{"compound": "S3TaTl", "space_group": "Pnma, no. 62", "system": "vacancy on the S sublattice, site 4c at 0.25 0.25 0.79", "method": "r2SCAN with HSE06 band edges", "remark": "further charges may be stable", "transition level below conduction band (+2/+1) [eV]": 0.02, "transition level below conduction band (+1/0) [eV]": 0.00}